Calculated properties

pristine Rh(111) slab, band of the symmetric In-C stretch of CH3 bonded to In (one mode per cell) at the reacting site after the step InMe3 → InMe2* + Me*, slab model with a cell area of 1.0 nm² by r²SCAN+rVV10 (remark: not checked against measurements; the product may have lower forms) => infrared intensity I⊥ (per cell, field perpendicular to the surface plane) 3.8 km/mol
amorphous ternary oxide containing indium and gallium in a mole ratio of 1 to 2, O atom (bonded to 2 In and 2 Ga at 1.91 to 2.58 Å), defect-free, melt-quenched sample 4 by r²SCAN with semicore states (remark: such values missed their lab check; a learned potential made the glass) => ¹⁷O C_Q 3.10 MHz
gaseous YPhCl2, name: dichloro(phenyl)yttrium by PBE0-D3(BJ)//ωB97X-D3(BJ) (remark: not checked against measurements) => vertical ionisation energy (VIE) 9.10 eV, first adiabatic ionization energy (cation relaxes to a rearranged structure) 7.70 eV, vertical electron affinity (VEA) 1.00 eV, adiabatic electron affinity (anion optimises to a rearranged structure) 1.29 eV, VDE of the rearranged anion 1.49 eV
S-substituted SiGe (F-43m, Si-site dopant fraction 6.25%, dopant concentration 1.5×10²¹ cm⁻³), neutral dopants periodically arranged in the ordered alloy, cell fixed to the undoped r2SCAN one, site point group -43m, spin-orbit interaction omitted by TASK on r²SCAN geometries (remark: not checked against measurements; another form is close in energy, and other methods may prefer it; its carriers are neither clearly free nor bound; the conduction band edge is ill-defined) => doping-induced shift of the lowest level of the split conduction band edge -0.419 eV, unfolding weight of the lowest-energy CBM sublevel 50 %, change in energy on doping of the second-lowest level arising from the conduction band edge splitting 0.144 eV, spectral weight of the second-lowest level formed by splitting of the conduction band edge Ec 39 %, energy change from undoped to doped crystal for the third-lowest sublevel of the conduction band minimum 0.770 eV, third-lowest split CB-edge level spectral weight 8 %
gaseous IrCl3, name: iridium trichloride by binary-encounter-Bethe (BEB) theory on G0W0 levels//ωB97X-D3(BJ) (remark: not checked against measurements) => electron-impact ionization rate constant (Maxwellian EEDF, Te = 2 eV) 4e-16 m³/s, electron-impact ionization rate constant (Maxwellian EEDF, Te = 3 eV) 3.4e-15 m³/s, electron-impact ionization rate constant (Maxwellian EEDF, Te = 5 eV) 2.3e-14 m³/s, electron-impact ionization rate constant (Maxwellian EEDF, Te = 10 eV) 1.2e-13 m³/s
N on O's site near the interface of amorphous HfO2 on amorphous InGaZn4O7, 2.7 Å into the amorphous InGaZn4O7 from interface 1 by HISS (remark: one site in one model; shallow levels aren't counted; includes a wider rearrangement of the stack; a more oxidized form may be more stable; its depth differs with its charge) => thermodynamically stable charge state with EF at the valence band maximum of amorphous InGaZn₄O₇ 5 e
adsorbed SiH₃CH₃ splitting into adsorbed CH₃ and adsorbed SiH₃ on the Si-terminated (101̄2) facet of NbSi₂, precovered with 3.9 N(CH₃)₂ nm⁻², periodic surface cell of 1.53 square nanometres by RPBE//rev-vdW-DF2 (remark: the surface itself rearranges; the layer rearranges into a higher form than its reference, and a lower one may exist; the clean surface was searched harder than the layer; it binds differently on the clean surface) => change in apparent activation energy relative to the clean surface, both measured from the gas phase 1.95 eV
pristine Mo(110) slab, band of the up-and-down vibration of H bonded to three Mo (mixed with the in-plane vibration of H bonded to three Mo; one mode per cell) at the reacting site before the step NMe2* + H* → HNMe2 (earlier: HNMe2 dissociates at a bond to H), slab model with a cell area of 1.1 nm² by r²SCAN+rVV10 (remark: not checked against measurements) => infrared intensity I⊥ (per cell, field perpendicular to the surface plane) 0.9 km/mol
amorphous 1:1:4 indium-gallium-zinc oxide, O atom (bonded to 2 In and 2 Zn at 2.02 to 2.19 Å), defect-free, melt-quenched sample 6 by r²SCAN with semicore states (remark: such values missed their lab check; a learned potential made the glass; the sign means little, as η is near 1) => ¹⁷O C_Q 2.60 MHz
fluorinated w-ZnO(101̄0), 11.9 F nm⁻², surface F atom (bonded to 3 Zn; 1.3 Å below the adsorbate-free surface's top heavy atom) beside reacted MoF6 (split into F5MoO (with O from the slab, on Zn) and F (on Zn)), adsorption density 0.75 nm⁻² by HSE06 ΔSCF on r²SCAN+rVV10 geometries (remark: its lab check passed, but had no case like this; the surface is metastable, as it has a lower form; other products may be lower) => BE(F 1s) relative to E_vac of the surface prior to adsorption (single-line experimental calibration) 691.44 eV
zinc-blende SiGe (F-43m), Sb on Si's site next to interstitial F, an ordered alloy, charge 0, atom: Ge with 3 Si at 2.39 to 2.41 Å, 1 Sb at 2.63 Å and 1 F at 3.06 Å, 2.6 Å from the defect by PBEsol ΔSCF on r²SCAN geometries (remark: such values missed their lab check; one k-point can split like atoms by about 0.3 eV) => Ge 2p XPS chemical shift relative to the defect-free host 0.18 eV
Sc_Co in the outermost plane of the ferromagnetic Co(0001) surface by rev-vdW-DF2 => Sc height above the topmost atoms of the clean surface 0.73 angstrom, off-center displacement of Sc 0.73 angstrom, Sc–Co nearest-neighbour distance 2.63 angstrom, Bader charge of the scandium atom 1.30 e, change in the slab's magnetic moment -3.5 μ_B, maximum relaxation distance of any host atom 0.06 angstrom
(2×1) Si(100) with one fluorine atom chemisorbed on each atom of the surface dimers, etch step F(g) → F (on the site's own Si), with the surface's Si-Si parted (the first reaction of F• near the Si-Si dimer bond of (*Si)2(*SiF)SiF; biaxially strained by -2%), lateral cell size: 1.14 nm² by HSE06-D3(BJ)//r²SCAN+rVV10 (remark: its k-points omit Γ, so the gap may be too wide) => calculated HOMO–LUMO gap of the thin slab before the step, including surface states 1.87 eV, vacuum-referenced highest occupied eigenvalue of the slab prior to the step -6.96 eV, vacuum-aligned LUMO level of the starting slab -5.09 eV, calculated gap between the highest occupied and lowest unoccupied levels of the thin slab with adsorbed products, including surface states 0.84 eV
amorphous 1:3:2 indium-gallium-zinc oxide, O atom (bonded to 2 Ga and 2 Zn; 3.05 Å from the defect) at an O vacancy (charge 0; the missing O was bonded to 2 Ga and 1 Zn; nearest metals Ga at 1.5 Å, Ga at 1.6 Å, Zn at 1.9 Å, Ga at 3.5 Å and Zn at 3.5 Å) by DFT (r2SCAN) (remark: not checked against measurements; a learned potential made the glass; with the core hole its sign may differ) => O 1s binding energy shift in the initial-state approximation, relative to the O mean in the pristine film 0.25 eV, initial-state chemical shift of the O 1s XPS binding energy from the same atom's defect-free value -0.02 eV
thermal ALD of TiSi₂ by sequential TiCl₄ and then SiH₃CH₃ exposures on Si/Ti-terminated C54-type TiSi₂(131) (axes ordered a < b < c), doses: 10 Pa for 2 s then 100 Pa for 10 s, with 5 s purges by a mean-field microkinetic model on rev-vdW-DF2 (worse than guessing on published processes) (remark: this model missed its lab check; some by-products' volatility is assumed; saturation is unsure, as dense layers rebuild the surface; no growth of TiSi2, with solid C favoured; that may be false, as this functional puts deposition too far uphill) => net Si gain per ALD cycle at a substrate temperature of 100 °C 0.00 atoms/nm², net Ti gain per ALD cycle at a substrate temperature of 100 °C 0.00 atoms/nm², net Si gain per ALD cycle at a substrate temperature of 200 °C 0.00 atoms/nm², net Ti gain per ALD cycle at a substrate temperature of 200 °C 0.00 atoms/nm², net Si gain per ALD cycle at a substrate temperature of 300 °C 0.00 atoms/nm², net Ti gain per ALD cycle at a substrate temperature of 300 °C 0.00 atoms/nm²
pristine Al(111) slab, band of the antisymmetric C-H stretch of CH3 bonded to Si (4 modes per cell) at the reacting site after the step SiMe3* → SiMe2* + Me* (earlier: SiMe3(NMe2) dissociates at its bond to NMe2), slab model with a cell area of 1.1 nm² by DFT (PBEsol) (remark: such values missed their lab check in r2SCAN+rVV10; the product may have lower forms) => intensity-weighted band centre (harmonic) 3015 cm^-1
product complex of the gas-phase protolysis TaCp(CO)4 + HBr → TaBr(CO)4 + CpH, spin singlet by ωB97X-D3(BJ) => H–C distance (bond formed in the reaction) 1.10 angstrom, H-C Mayer bond order (bond formed by the reaction) 0.95
the gas-phase abstraction Rh(C2H4)2(acac) + NH2 → Rh(CH3C(O)CHC(CH2)O)(C2H4)2 + NH3, acac: acetylacetonate by r²SCAN-D4//ωB97X-D3(BJ) (remark: the same calculation in ωB97M-V missed its lab check on activation energies) => activation enthalpy ΔH‡ at 298 K for the doublet pathway from isolated reactants 2.1 kJ mol⁻¹
gaseous InMe(NMe3), name: methyl(trimethylamine)indium by G0W0@ωB97X-D3(BJ)//ωB97X-D3(BJ) (remark: not checked against measurements) => binding energy of occupied level 8, counted from the highest, with levels of like energy grouped 16.5 eV, binding energy of occupied level 9, counted from the highest, with levels of like energy grouped 16.8 eV, binding energy of occupied level 10, counted from the highest, with levels of like energy grouped 20.3 eV, binding energy of occupied level 11, counted from the highest, with levels of like energy grouped 20.6 eV, binding energy of occupied level 12, counted from the highest, with levels of like energy grouped 22.9 eV, binding energy of occupied level 13, counted from the highest, with levels of like energy grouped 23.5 eV
(V_O + F) complex near the interface of an amorphous Al₂O₃ layer on SnO(001), 1.1 angstroms inside the Al₂O₃ (amorphous) from interface 1 by HISS (remark: one site in one model; not checked against measurements) => energy of reaction for passivation, with the atomic chemical potential fixed by F₂ molecules and EF at the centre of the SnO band gap (negative if energy is released) -6.12 eV, passivation reaction energy (negative if exothermic) from HF, releasing 1/2 H₂, Fermi level at mid-gap of SnO -3.08 eV
α-cristobalite SiO₂(101) slab bearing 4.9 single silanols (≡Si-OH) per square nanometer of surface, band of the Sn-O stretch of OH bonded to Sn (one mode per cell) at the reacting site after the step Sn-O-H* + HfCl4 → Sn-O-HfCl3* + HCl (earlier: SnCl4 binds at O-H and loses Cl as HCl, then H2O replaces the grafted group's Cl with OH, releasing HCl (three times)), slab model with a cell area of 1.6 nm² by DFT (PBEsol) (remark: not checked against measurements; the product may have lower forms; rough, from few k-points) => per-cell infrared absorption intensity summed over x and y in the surface plane 41 km/mol
indium gallium zinc oxide InGaZnO₄ (P2/m, No. 10), Ga-site Al neighboring the Ga vacancy, ordered-cation model, N↑ − N↓ equivalent to 1 μB at q = 0 and 0 μB at q = -1 by HISS (remark: one charge is never the lowest (negative U); from an extrapolated curve; such barriers missed their lab check, and real ones can be far lower) => classical barrier for hole capture at charge state -1 (configuration-coordinate diagram) 0.14 eV
monoclinic HfO2 (P21/c), N on O's site next to Ta on Hf's site, on the O site with 4 Hf neighbours at a mean 2.20 Å, net spin 1 μB at charge +1 and 0 μB at charge 0, in a metastable form at charge +1 by DD-r²SCAN (remark: one charge is never the lowest (negative U); such values missed their lab check) => emission bandwidth at 0 K for electron capture by a center of charge +1 0.55 eV
interstitial H in the near-interface region of the HfO₂/GaN(0001) system, z = 0.1 Å into the GaN from interface 2, GaN N face (0001̄) against HfO₂, coordination 1 N (q = +1) and 3 Hf (q = -1) by hybrid DFT (HSE06) (remark: one site in one model; the H stays a proton, with its electrons on the stack's own atoms; this method missed its lab check) => Fermi contact coupling of 177Hf at the atom carrying the most spin, charge state 0 137.0 MHz